Simulation summary

When In2ZnLa3 in P4/mmm is calculated with DFT (r2SCAN), the volume-normalized absorption cross section of a small nanosphere in water (400–700 nm) is 17 μm²/μm³ and the volume-normalized absorption cross section of a small nanosphere in water (700–1350 nm) is 4.4 μm²/μm³.
We ran DFT (r2SCAN) on SmCeN2 in R-3m and found that its volume-normalized absorption cross section of a small nanosphere in water (400–700 nm) is 14 μm²/μm³ and its volume-normalized absorption cross section of a small nanosphere in water (700–1350 nm) is 13 μm²/μm³.
When InMg2Sr in Cmcm is calculated with DFT (r2SCAN), the volume-normalized absorption cross section of a small nanosphere in water (400–700 nm) is 20 μm²/μm³ and the volume-normalized absorption cross section of a small nanosphere in water (700–1350 nm) is 6.4 μm²/μm³.
When Y6SbP2Te3 in C2/m is calculated with r2SCAN+rVV10, the volume-normalized absorption cross section of a small nanosphere in water (400–700 nm) is 11 μm²/μm³ and the volume-normalized absorption cross section of a small nanosphere in water (700–1350 nm) is 13 μm²/μm³.
When Ga2AgSe4 in P-42m is calculated with r2SCAN+rVV10, the volume-normalized absorption cross section of a small nanosphere in water (400–700 nm) is 5.0 μm²/μm³ and the volume-normalized absorption cross section of a small nanosphere in water (700–1350 nm) is 15 μm²/μm³.
We ran DFT (r2SCAN) on Tl3CdSr4 in I4/mmm and found that its volume-normalized absorption cross section of a small nanosphere in water (400–700 nm) is 35 μm²/μm³ and its volume-normalized absorption cross section of a small nanosphere in water (700–1350 nm) is 5.3 μm²/μm³.
We ran DFT (r2SCAN) on Ir2Sn3 in P63/mmc and found that its volume-normalized absorption cross section of a small nanosphere in water (400–700 nm) is 15 μm²/μm³ and its volume-normalized absorption cross section of a small nanosphere in water (700–1350 nm) is 6.0 μm²/μm³.
When HfNi4Ga in F-43m is calculated with DFT (r2SCAN), the volume-normalized absorption cross section of a small nanosphere in water (400–700 nm) is 13 μm²/μm³ and the volume-normalized absorption cross section of a small nanosphere in water (700–1350 nm) is 5.2 μm²/μm³.
We ran DFT (r2SCAN) on Mg3Ge2 in P4_32_12 and found that its volume-normalized absorption cross section of a small nanosphere in water (400–700 nm) is 9.5 μm²/μm³ and its volume-normalized absorption cross section of a small nanosphere in water (700–1350 nm) is 3.0 μm²/μm³.
When PtOsSc2 in Fm-3m is calculated with DFT (r2SCAN), the volume-normalized absorption cross section of a small nanosphere in water (400–700 nm) is 21 μm²/μm³ and the volume-normalized absorption cross section of a small nanosphere in water (700–1350 nm) is 3.8 μm²/μm³.
When YLaSb2 in R-3m is calculated with r2SCAN+rVV10, the volume-normalized absorption cross section of a small nanosphere in water (400–700 nm) is 12 μm²/μm³ and the volume-normalized absorption cross section of a small nanosphere in water (700–1350 nm) is 4.8 μm²/μm³.
We ran DFT (r2SCAN) on AlY2 in Cmcm and found that its volume-normalized absorption cross section of a small nanosphere in water (400–700 nm) is 15 μm²/μm³ and its volume-normalized absorption cross section of a small nanosphere in water (700–1350 nm) is 5.1 μm²/μm³.